First-principles data

In2GaAsSb2 (P-4m2), at 8 GPa / r²SCAN / lowest q = 0 optical phonon frequency ν_opt (minus sign if imaginary) 19.77 cm^-1
Pb5S4Te (C2/m, #12) / PBEsol / lowest q = 0 optical phonon frequency ν_opt (minus sign if imaginary) 33.53 cm^-1
Cs3AuCl2 (I4/mmm, #139) / N12 / lowest q = 0 optical phonon frequency ν_opt (minus sign if imaginary) -44.25 cm^-1
LaCoCd5 (P4/mmm, #123) / HSE06 (remark: doubtful: the cells may be in different spin or electronic states, so their differences needn't come from the stated change) / lowest q = 0 optical phonon frequency ν_opt (minus sign if imaginary) -32.61 cm^-1
Cu8Ga (I4/mmm) / PBEsol / lowest q = 0 optical phonon frequency ν_opt (minus sign if imaginary) 141.0 cm^-1
L21 ScPd2In, in the unit cell of TiPd2In / HSE06 / lowest q = 0 optical phonon frequency ν_opt (minus sign if imaginary) 114.9 cm^-1
2H-BaNiO3 (P63/mmc), -1% uniaxial strain along [0001] / HSE06 / lowest q = 0 optical phonon frequency ν_opt (minus sign if imaginary) 25.73 cm^-1
Ba2Sb2S5 (P2_1/c, #14) / PBEsol / lowest q = 0 optical phonon frequency ν_opt (minus sign if imaginary) -42.45 cm^-1 / mean high-frequency relative permittivity 8.153 / n_∞ (orientational average) 2.855